crystal & system & method & remark & ⟨d⟩ of the stretching bonds [Å] & k$_∥$ (Cartesian, interatomic, along the bond) [eV/Å²] \\
\hline
β-Si3N4(0001) with 6.0 NH2 and 6.0 NH per nm² & band of the antisymmetric Si-N stretch of NH bonded to two Si (one mode per cell) at the reacting site after the step Mo(CO)6 → Mo(CO)5* + CO, 1.5 nm² cell & r2SCAN+rVV10 & the product may have lower forms & 1.709 & 20.4 \\